When the etch step *TaO + *Cl → TaOCl(g) (the Ta is an adatom, and takes Cl from the terrace) on Ta(110) whose terrace holds 3.3 Cl atoms per nm² (1.23 nm² cell) is calculated with rev-vdW-DF2//r2SCAN+rVV10 (remark: not checked against measurements; its electronic state is in doubt; the open-shell product is less sure), the energy of reaction with the products at infinite separation is 5.63 eV, the energy change on desorption of the gaseous product is 5.37 eV and the product desorption energy from the most stable adsorption geometry found is 5.80 eV.
When the reaction Si-H* + Si2Cl6 → Si-Cl* + SiH(SiCl3)Cl2 on Si(100)-(2×1), with one H on each dimer atom (1.18 nm² cell) is calculated with ωB97M-V//r2SCAN+rVV10 with a CCSD(T) cluster correction (remark: not checked against measurements), the ΔE_rxn (separated reactants → adsorbed products) is -0.45 eV, the reaction energy from the separated reactants to the separated products is 0.02 eV and the gaseous product desorption energy is 0.47 eV.
When the elementary step HCN* → CN* + H* on the Si-terminated (011) surface of MnP-type RhSi (axes b < a < c) is calculated with rev-vdW-DF2 (remark: not checked against measurements), the Δ_rE for separately adsorbed species is 0.06 eV.
When the reaction AcOH → C2H3O2* + H* (by C-H scission; AcOH = acetic acid) on bare Mo(110) surface (1.12 nm² cell) is calculated with r2SCAN+rVV10 (remark: not checked against measurements), the E(adsorbed products) − E(separated reactants), with the surface annealed is -2.20 eV.
We ran RPBE//rev-vdW-DF2 on the reaction N2H4* → 2 NH2* on Ir(111) precovered with 7.8 NH per nm² (1.03 nm² cell) (remark: not checked against measurements; the layer rearranges into a higher form than its reference, and a lower one may exist) and found that its Δ_rE for separately adsorbed species is -0.72 eV.
We ran rev-vdW-DF2//r2SCAN+rVV10 on the ligand transfer O* + SF4 → O-SF3* + F*, which hands F to a top Y atom (originally bonded to 5 O) on clean (111) surface of bixbyite Y₂O₃ (1.94 nm² cell) (remark: not checked against measurements; the ligand ends on another atom) and found that its energy of reaction at the most stable site found, referenced to the separated reactants is -3.71 eV.
We ran RPBE//r2SCAN+rVV10 on the reaction AcOH → OAc* + H* (by O-H scission; AcOH = acetic acid) on bare W(110) (1.13 nm² cell) (remark: not checked against measurements) and found that its ΔE_rxn (separated reactants → adsorbed products) is -1.81 eV.
We ran HSE06-D3(BJ)//r2SCAN+rVV10 on the reaction O-H* + Ru(EtCp)(NC4H4) → O-Ru(NC4H4)* + EtCpH (Ru(EtCp)(NC4H4) = (ethylcyclopentadienyl)(pyrrolyl)ruthenium) on amorphous WO₃ with 4.1 OH/nm² (model of the native oxide on W) (1.46 nm² cell) (remark: not checked against measurements; one patch of a glass that a learned potential made) and found that its ΔE_rxn (separated reactants → adsorbed products) is -0.22 eV, its reaction energy from the separated reactants to the separated products is 1.10 eV and its gaseous product desorption energy is 1.32 eV.
We ran rev-vdW-DF2 on the decomposition of surface-bound CH₃CH(CH₃)OH to surface-bound CH₃CH(CH₃)O and hydrogen adatom on Rh(111) (remark: not checked against measurements) and found that its Δ_rE for separately adsorbed species is -0.29 eV.
When the reaction of adsorbed W(OH)F₄ with adsorbed H to form adsorbed WF₄ and adsorbed H₂O on the Si-terminated (112) surface of WSi₂ in the tetragonal structure is calculated with rev-vdW-DF2 (remark: this method puts whole depositions too far uphill), the Δ_rE for separately adsorbed species is 1.32 eV.
When the reaction C2* → 2 C* on Si-terminated C54-TiSi2(111) is calculated with RPBE//rev-vdW-DF2 (remark: not checked against measurements; the surface itself rearranges), the Δ_rE for separately adsorbed species is -0.47 eV.
We ran HSE06-D3(BJ)//r2SCAN+rVV10 on the reaction O-H* + SiH(NMe2)3 → O-SiH(NMe2)2* + HNMe2 (SiH(NMe2)3 = tris(dimethylamino)silane) on methylated amorphous SiO₂ with 2.8 Si-CH₃/nm² and 1.4 OH/nm² (model of SiOCH) (1.45 nm² cell) (remark: not checked against measurements; one patch of a glass that a learned potential made; the gaseous product is hardly bound there; the slab may have a lower form) and found that its ΔE_rxn (separated reactants → adsorbed products) is -0.67 eV.
We ran optB88-vdW//r2SCAN+rVV10 on the reaction [C5H4N]* + MoO2Cl2 → Cl* + [C5H4N]MoO2Cl* at a full inhibitor layer of pyridine (bound by pyridine → C5H4N* + ½ H2; 4.5 per nm²) on clean TiN(100) (1.78 nm² cell) (remark: not checked against measurements) and found that its ΔE_rxn (separated reactants → adsorbed products) is 0.64 eV.
When the reaction [C6H17N2Si]* + Hf(MeCp)2Me(OMe) → Me* + [C6H17N2Si]Hf(MeCp)2(OMe)* (Hf(MeCp)2Me(OMe) = methoxo(methyl)bis(methylcyclopentadienyl)hafnium) at a full inhibitor layer of bis(dimethylamino)dimethylsilane (bound by SiMe2(NMe2)2 → SiC6H17N2* + ½ H2; 1.9 per nm²) on bare Ru(0001) (1.57 nm² cell) is calculated with optB88-vdW//r2SCAN+rVV10 (remark: not checked against measurements), the ΔE_rxn (separated reactants → adsorbed products) is 0.40 eV.
We ran rev-vdW-DF2 on CH₃CH₂CH₂CH₃* → CH₃CH₂CH₂CH₂* + H* on the Ni/Si-terminated NiSi(010) surface (lattice parameters b < a < c) (remark: not checked against measurements) and found that its Δ_rE for separately adsorbed species is -0.58 eV.
When the reaction In (adatom) + Al (top layer) → In (top layer) + Al (adatom) (an adatom's exchange into the top layer) on clean AlAs (110) facet (1.36 nm² cell) is calculated with HSE06-D3(BJ)//r2SCAN+rVV10 (remark: not checked against measurements), the reaction energy ΔE is 1.10 eV and the reaction energy into the product at the optimal site identified is 0.95 eV.
When *Mo(H₂O)(NH) → *Mo(NH) + *H₂O on β-Mo₂N(001) (Mo/N-terminated) is calculated with optB88-vdW//rev-vdW-DF2 (remark: this method puts whole depositions too far uphill; the program warned about an electronic state), the Δ_rE for separately adsorbed species is 0.31 eV.
We ran r2SCAN+rVV10//rev-vdW-DF2 on the formation of OH* and N* from NH* and O* on the Ni-terminated (100) facet of delta-Ni₂Si (axis convention b < a < c) (remark: not checked against measurements) and found that its Δ_rE for separately adsorbed species is 0.40 eV.
When dissociation of adsorbed CH₂NCH into CHNCH* and H* on Si-terminated t-MoSi₂(112) (tetragonal) is calculated with rev-vdW-DF2 (remark: not checked against measurements; the surface itself rearranges), the Δ_rE for separately adsorbed species is 0.38 eV.
When CHCNCH* → CHNCC* + H* on Al/Co-terminated CoAl(110) is calculated with RPBE//rev-vdW-DF2 (remark: not checked against measurements), the Δ_rE for separately adsorbed species is 0.31 eV.
We ran r2SCAN+rVV10 on the reaction Ru(tmm)(CO)3 → Ru(tmm)(CO)2* + CO (Ru(tmm)(CO)3 = tricarbonyl(trimethylenemethane)ruthenium) at a full inhibitor layer of bis(dimethylamino)dimethylsilane (bound by SiMe2(NMe2)2 + H* → SiC4H12N* + C2H7N; 1.8 per nm²), less one molecule per cell, on non-crystalline Al₂O₃ with 7.2 surface OH groups per square nanometer (1.11 nm² cell) (remark: not checked against measurements; one patch of a glass that a learned potential made; the slab has a lower form) and found that its ΔE_rxn (separated reactants → adsorbed products) is 0.11 eV and its reaction energy from the separated reactants to the separated products is 0.46 eV.
When Al(CH₃CH(CH₂)CH₃)3Br* → Al(CH₃CH(CH₂)CH₃)3* + Br* on the Al/Sc-terminated Al₃Sc(111) surface is calculated with optB88-vdW//rev-vdW-DF2 (remark: this method puts whole depositions too far uphill), the Δ_rE for separately adsorbed species is -0.28 eV.
When the reaction TiCl4* + Al* → TiCl3* + AlCl* on Al-terminated γ-TiAl(110) is calculated with rev-vdW-DF2 (remark: this method puts whole depositions too far uphill), the Δ_rE for separately adsorbed species is -0.37 eV.
We ran optB88-vdW//r2SCAN+rVV10 on the reaction Ru(PhEt)(Et-chd) → C16H21Ru* + H* (by C-H scission; Ru(PhEt)(Et-chd) = (1-ethyl-1,4-cyclohexadiene)(ethylbenzene)ruthenium) on bare Pt(111) (1.07 nm² cell) (remark: not checked against measurements; its electronic state is in doubt) and found that its E(adsorbed products) − E(separated reactants), with the surface annealed is -2.79 eV.
We ran optB88-vdW//rev-vdW-DF2 on the elementary step AlH₂(CH₃)* + * → AlH₂* + CH₃* on Al-terminated RuAl(100) (remark: this method puts whole depositions too far uphill) and found that its Δ_rE for separately adsorbed species is 0.43 eV.
We ran HSE06-D3(BJ)//r2SCAN+rVV10 on the reaction O-H* + HfCl4 → O-HfCl3* + HCl at a full inhibitor layer of CF3COOH (bound by CF3COOH + OH* → C2O2F3* + H2O; 4.2 per nm²), less one molecule per cell, on non-crystalline HfO₂ with 6.7 surface OH groups per square nanometer (1.19 nm² cell) (remark: not checked against measurements; one patch of a glass that a learned potential made) and found that its reaction energy from the separated reactants to the separated products is 0.43 eV.
When Si₂H₆* -> SiH₃SiH₂* + H* on PtSi(011) with Si termination, in the b < a < c setting is calculated with r2SCAN+rVV10//rev-vdW-DF2 (remark: not checked against measurements), the Δ_rE for separately adsorbed species is -1.71 eV.
When the reaction Ti(CH3)CpCl2* + H* → TiCpCl2* + CH4* on Al-terminated Al3Ti(110) is calculated with r2SCAN+rVV10//rev-vdW-DF2 (remark: this method puts whole depositions too far uphill; may include the slab's own magnetism), the Δ_rE for separately adsorbed species is -1.35 eV.
When the reaction O-H* + RuO4 → O-RuO3(OH)* on a-Si₂N₂O with mixed termination (1.7 NH₂ + 3.4 OH + 3.4 NH per nm²) (1.18 nm² cell) is calculated with optB88-vdW//r2SCAN+rVV10 (remark: not checked against measurements; its edge-sharing tetrahedra may be unusually reactive; one patch of a glass that a learned potential made; the slab has a lower form), the ΔE_rxn (separated reactants → adsorbed products) is 0.08 eV.
When the reaction NH2NH* → NH2N* + H* on Cu(111) is calculated with RPBE//rev-vdW-DF2 (remark: not checked against measurements), the Δ_rE for separately adsorbed species is 0.52 eV.
We ran optB88-vdW//r2SCAN+rVV10 on the reaction O-[C3H9Si]* + Hf(NMe2)4 → O-Hf(NMe2)3* + [C3H9Si]NMe2 (Hf(NMe2)4 = tetrakis(dimethylamido)hafnium) at a full inhibitor layer of (dimethylamino)trimethylsilane (bound by SiMe3(NMe2) + H* → SiC3H9* + C2H7N; 2.0 per nm²), less one molecule per cell, on β-Si₃N₄(0001) with surface group densities of 6.0 nm⁻² (OH) and 6.0 nm⁻² (NH) (1.50 nm² cell) (remark: not checked against measurements; the separated products may be too high; the slab has a lower form) and found that its reaction energy from the separated reactants to the separated products is -0.71 eV.
We ran r2SCAN+rVV10//rev-vdW-DF2 on SiHCl* → SiCl* + H* on Co/Si-terminated CoSi(100) (remark: not checked against measurements; the slab's lower magnetic state isn't used) and found that its Δ_rE for separately adsorbed species is 0.17 eV.